First-principles data

Mg8Ag2In (space group C2/m) / r2SCAN / average partial charge on magnesium by Bader partitioning 1.23 e / average partial charge on silver by Bader partitioning -3.47 e / average partial charge on indium by Bader partitioning -2.81 e